DFT results

1. YSc2Pd4In (R-3m), neutral Sc-on-Y antisite, 32-atom cell, from the pure elements: rev-vdW-DF2 (remark: doubtful: it includes the strain energy of another functional's geometry) formation energy -0.27 eV
2. In3GaSb4 (Pmm2), neutral Sb vacancy (next to 1 Ga and 3 In), 32-atom cell, from the pure elements: MS-PBEl (remark: doubtful: it includes the strain energy of another functional's geometry) formation energy 2.30 eV
3. intermetallic Ti2NbSn (Fm-3m, No. 225), Va_Nb× center, pure-element reservoirs, 32-atom supercell: r2SCAN meta-GGA formation energy 0.89 eV
4. titanium platinum nickel germanide Ti5Pt3Ni2Ge5 (C2, No. 5), Va_Ti× center (site 3 of 3), pure-element reservoirs, 30-atom supercell: DFT (PBEsol) formation energy 4.21 eV